Simulation summary

Task: estimate the DFT-PBEsol result for a two-dimensional structure of SnO2.
Answer: E_vac − E_CBM 5.7 eV

Task: estimate the DFT-PBEsol result for a two-dimensional structure of InF.
Answer: E_vac − E_CBM 3.0 eV

Task: estimate the r2SCAN+SOC result for a two-dimensional structure of Sn2GeSe6 (in-plane εxx = εyy = +1%).
Answer: E_vac − E_CBM 5.5 eV

Q: What does vdW-DF-cx give for a two-dimensional structure of MgSnSSe (in-plane εxx = εyy = +2.25%) (remark: doubtful)?
A: The E_vac − E_CBM is 4.6 eV.